Calculated properties

RPBE gives the (10-10) face of MgLi5 (P-62m) (13.7-Å-thick slab) a workfunction of 2.30 eV.